formula	symmetry	method	hole mass (harmonic mean over directions) [m_e]
FeMgPbH₆	F4̄3m, no. 216	DFT (PBE)	2.942
ScPb2TaO6	Amm2	DFT (r2SCAN)	0.616